Compound	Space group	Method	Net moment [μB per atom]
LiTlTe	P4/nmm	r²SCAN+rVV10	0.0
CaBeZnAs2	P3m1	r2SCAN meta-GGA	0.0
TaRuAs	F-43m	DFT (PBEsol)	0.0
LiTlSe	P4/nmm	DFT-LDA	0.0
LaSbPo	P21/m	r²SCAN+rVV10	0.0
Li2BeSi	R-3m	DFT (PBEsol)	0.0
RbB2F7	C2	r2SCAN meta-GGA	0.0
Ra2LuTaO6	Fm-3m	HSE06 hybrid DFT	0.0
LiIrSe2	P-3m1	r2SCAN meta-GGA	0.0
Mg2RhB6	Cmmm	r2SCAN meta-GGA	0.0
stillwellite-type SrBAsO5	-	r2SCAN meta-GGA	0.0
CaMgBeN2	I4mm	r2SCAN meta-GGA	0.0